Computed values

PBEsol run on tungsten monocarbide (space group P-6m2, #187), randomly distributed O_C substitutional defects, 5.9 defects per 100 lattice sites, i.e. 12% of the C sublattice finished: density = 15.8 g/cm³, volume change from the perfect crystal with as many sites (uncertain by 0.5 points or more) = 0.0 %
LAK on r²SCAN geometries run on a-In–Ga–Zn–O with cation ratio In:Ga:Zn = 1:3:2, O atom (bonded to 3 Ga; 2.70 Å from the defect) at an O vacancy holding one H (charge +1; as H on metal; the missing O was bonded to 3 Ga; nearest metals Ga at 1.7 Å, Ga at 2.0 Å, Ga at 2.2 Å, Ga at 3.5 Å and Ga at 3.5 Å) (remark: such values missed their lab check; a learned potential made the glass; the sign means little, as η is near 1) finished: quadrupole coupling C_Q of ¹⁷O = 3.50 MHz
r2SCAN run on a Si dangling bond (backed by three O) near the interface of SiO2 on the polar faces of 4H-SiC, 4.6 Å into the amorphous SiO2 from interface 1, the Si face, (0001), of 4H-SiC against SiO2, total charge 0, reaction: Si-Cl + H2O → Si-OH + HCl (remark: one path at one site in one model; an end point may not be fully relaxed; the path dips below its end; the products have a lower arrangement; not checked against measurements) finished: reaction energy (final less initial state) = 0.07 eV
r2SCAN run on polar orthorhombic (Pca21) HfO2 with Gd on 12.5% of the cation sites and compensating vacancies on 3.12% of the O sites, zero stress, one Hf28Gd4O62 special quasirandom structure (SQS) finished: mean static permittivity (at fixed strain) = 22.4, static permittivity along the long axis a (at fixed strain) = 19.6, static permittivity along b (at fixed strain) = 23.1, static permittivity along the polar axis c (at fixed strain) = 24.5